{"compound": "CaZnZrS4", "space_group": "P4122", "method": "r²SCAN", "volume [Å³ per atom]": 22}
{"compound": "monoclinic Gd₂CrTiO₆", "space_group": "P2₁/c", "method": "r2SCAN+U", "remark": "the magnetic order is undecided", "largest atomic moment [μB]": 6.84, "magnetisation [T]": 1.01, "lead of parallel spins over the best other order [meV per magnetic atom]": -19.2}
{"compound": "monoclinic FeRhO₂(SO₄)", "space_group": "P2₁/m", "method": "r2SCAN+U+rVV10", "remark": "the magnetic order is undecided", "net magnetic moment [μB per atom]": 0.2}
{"compound": "orthorhombic Sr₂AlIrS₅", "space_group": "Pnma", "method": "r²SCAN", "formation energy [eV per atom]": -1.6}
{"compound": "Mn4C", "space_group": "Pm-3m", "method": "r²SCAN", "volume [Å³ per atom]": 13}
{"compound": "monoclinic FeMoO₃", "space_group": "C2/m", "method": "HSE", "calculated least direct gap [eV]": 1.26, "density [g/cm³]": 5.86}
{"compound": "triclinic AgZn₂InSe₃S", "space_group": "P1", "method": "HSE", "calculated least direct gap [eV]": 1.57}
{"compound": "InAl4N5", "space_group": "P21", "system": "(20-1) surface", "method": "r²SCAN", "surface energy [J/m²]": 2.1}
{"compound": "monoclinic Mn₇As₃", "space_group": "C2/m", "method": "r2SCAN+rVV10", "density [g/cm³]": 6.88, "energy above competing phases [meV/atom]": 126, "cohesive energy [eV/atom]": 3.56, "states at Fermi level [per eV per atom]": 0.55}
{"compound": "orthorhombic Au₂InSn₂Si₃", "space_group": "Pmma", "method": "r²SCAN", "net magnetic moment [μB per atom]": 0.0}
{"compound": "triclinic CuRuO₃", "space_group": "P1̄", "method": "r²SCAN", "formation energy [eV per atom]": -1.0}
{"compound": "orthorhombic KVTe₂", "space_group": "Cmcm", "method": "r²SCAN", "remark": "the magnetic order is undecided", "largest atomic moment [μB]": 2.16, "magnetisation [T]": 0.20, "size of the spin polarisation at Fermi level [%]": 77, "lead of parallel spins over the best other order [meV per magnetic atom]": 0.0}